First-principles data

monoclinic ordered AuTe0.5S0.5 [Cm, #8] / r2SCAN+rVV10 / density of states at the Fermi level 0.081 per eV per atom
As3P [Cmcm] / DFT (r2SCAN) / density of states at the Fermi level 0.069 per eV per atom
FeRhAl2 [I4/mmm] / DFT (r2SCAN) / density of states at the Fermi level 0.23 per eV per atom
Sc3CoRu2Sn3 [P-62m] / DFT (r2SCAN) / density of states at the Fermi level 0.60 per eV per atom
tetragonal Bi3ZnPd12 [P4/mmm, #123] / DFT (r2SCAN) / density of states at the Fermi level 0.25 per eV per atom
rhombohedral Ni9LaCa2 [R-3m, #166] / DFT (r2SCAN) / density of states at the Fermi level 0.62 per eV per atom
NiRh4Ir2Pt2 [C2/m] / DFT (r2SCAN) / density of states at the Fermi level 1.14 per eV per atom
Y3PdIn3Si2 [P-62m] / DFT (r2SCAN) / density of states at the Fermi level 0.42 per eV per atom